Simulation summary

HSE12s gives a 2D sheet of gallium telluride Ga2Te5 (#36) (1-layer) an ionization potential (IP) of 5.34 eV. HSE12s+SOC predicts that a (110) slab of strontium tantalum oxide Sr2Ta2O7 (#12) (16.7 Å thin film) has an ionization potential (IP) of 7.35 eV. GAM predicts that a (010)-oriented AsBa2OPZn2 surface (#8) (4.0 Å thin film) has an ionization potential (IP) of 3.18 eV. BLYP gives substitutional Br on the I site (BrI) (site 2 of 2) in a sheet of Bi2I2SSe (1 of 12 replaced) (remark: doubtful) an ionization potential (IP) of 5.81 eV. HSE06 gives a (001) slab of zinc tantalum oxide ZnTa2O6 (#136) (9.2 Å thin film) an ionization potential (IP) of 8.93 eV. PBEsol predicts that a (100)-oriented CdKNaS4Sn surface (#82) (17.4 Å thin film) has an ionization potential (IP) of 6.08 eV. TM predicts that a (100) slab of yttrium scandium indium nitride Y3Sc2InN6 (#12) (15.0 Å thin film) has an ionization potential (IP) of 3.19 eV. HISS gives a (010) slab of indium gallium aluminum phosphide InGaAlP3 (#9) (17.8 Å thin film) an ionization potential (IP) of 6.08 eV.